[HSE06] In4GaAsSb4 (space group I-4m2), (100) surface, 9.0 Å film: electron affinity (EA) = 3.7 eV
[rVV10] Sn2Se3 (space group P-3m1): incompressibility = 41 GPa
[PBEsol] YNi2Zn4 (space group I4/mmm), (100) surface, 9.5 Å film: calculated band-gap energy = 0.0 eV
[r2SCAN] tetragonal CaPb3Cu4As4F4 (space group I4mm): theoretical density = 7.539 g/cm^3, average nearest-neighbor distance ⟨dNN⟩ = 2.407 angstrom, cell parameter a = 5.548 angstrom, unit-cell edge length c = 18.48 angstrom, average bond length from Ca to its 4 closest atoms = 2.258 angstrom, average bond length from Pb to its 4 closest atoms = 2.557 angstrom
[SevenNet-l3i5+D3(BJ) (machine-learned potential)] In3Ga2AsNSb3 (space group P1): incompressibility = 39 GPa
[PBEsol] orthorhombic AgCu2AuSn2 (space group Cmcm): mean density of states in a window of roughly ±0.4 eV centred on EF = 0.312 states/eV per atom, Voigt–Reuss–Hill shear modulus = 27.69 GPa, Hill Young's modulus EH = 76.01 GPa, Poisson's ratio (Hill) = 0.373, speed of sound (longitudinal, polycrystalline) = 3.618 km s⁻¹, S-wave velocity of the polycrystalline material = 1.630 km s⁻¹
[r2SCAN] tetragonal BeCu2Br4 (space group I-42m), Te at the Br position (TeBr), 1 of 20 replaced: cell parameter a = 5.704 angstrom, unit-cell edge length c = 10.41 angstrom, avg. dopant–NN distance (3 neighbors) = 2.423 angstrom, per-atom volume change ΔV/V0 = 1.605 %
[BLYP] tetragonal Mg4Rh5Ge (space group P4/mmm): calculated band-gap energy = 0.0 eV